HISS predicts that a nitrogen interstitial defect in monoclinic ZrO₂ (total magnetic moment 1 μB for q = 0 and 0 μB for q = -1, metastable configuration at q = 0) (remark: one charge is never the lowest (negative U); such barriers missed their lab check, and real ones can be far lower) has a classical electron capture barrier at charge 0 from the configuration coordinate diagram of 0.40 eV and a Marcus-theory energy barrier to electron capture, initial charge 0 of 0.30 eV.
DD-r2SCAN predicts that nickel at the aluminum position in rhombohedral LaAlO₃ (No. 167) (net spin moment: 1 μB for charge 0, 2 μB for charge -1) (remark: from an extrapolated curve; such barriers missed their lab check, and real ones can be far lower) has a classical hole trapping barrier from configuration-coordinate potential energy curves, defect charge -1 before capture of 0.10 eV.